{"formula": "ZrAuZn", "sg": "Immm", "xc": "DFT (r2SCAN)", "R at λ = 450 nm [%]": 54, "R at λ = 550 nm [%]": 62, "R at λ = 633 nm [%]": 62, "R at λ = 650 nm [%]": 62}
{"formula": "Ba2Bi2O2Te3", "sg": "C2/m", "xc": "r2SCAN+rVV10", "electron effective mass along the b axis [m_0]": 0.12, "electron effective mass at 14° from the normal to the bc plane [m_0]": 1.5, "me* (14° from [001]) [m_0]": 5.1}
{"formula": "Y4AsTe2Se", "sg": "P2/m", "xc": "r2SCAN+rVV10", "Y 4d electron count per atom (filled states)": 2.2, "As 4s electron count per atom (filled states)": 1.5, "As 4s-band center vs. EF (occupied states) [eV]": -11.64, "As 4p electron count per atom (filled states)": 3.9, "As 4p-band center vs. EF (occupied states) [eV]": -3.56, "Te 5s electron count per atom (filled states)": 1.6}
{"formula": "V4C", "sg": "I4_1/amd", "xc": "DFT (r2SCAN)", "volume-normalized absorption cross section of a small nanosphere in water (400–700 nm) [μm²/μm³]": 9.6, "volume-normalized absorption cross section of a small nanosphere in water (700–1350 nm) [μm²/μm³]": 3.4}
{"formula": "MnPdVSe4", "sg": "Cm", "xc": "DFT (r2SCAN)", "maximum spin moment within an atomic sphere [Bohr magnetons]": 4.12}
{"formula": "CsRb2AsF6", "sg": "P2_1/c", "xc": "DFT (r2SCAN)", "atomic volume [A^3/atom]": 20.9}
{"formula": "Zr2TiNiPd3As4", "sg": "Pm", "xc": "DFT (r2SCAN)", "main component Vzz of the EFG tensor at Ti [×10²¹ V/m²]": -1.79, "EFG asymmetry parameter η at the Ti site": 0.44, "magnitude of the Ti quadrupole coupling constant [MHz]": 10.7, "max. NQR freq. (Ti) [MHz]": 2.24, "main component Vzz of the EFG tensor at Ni [×10²¹ V/m²]": 3.65, "EFG asymmetry parameter η at the Ni site": 0.19}
{"formula": "KZnPuSe3", "sg": "Cmcm", "xc": "r2SCAN+rVV10", "magnetic moment at the Pu site [Bohr magnetons]": 4.83}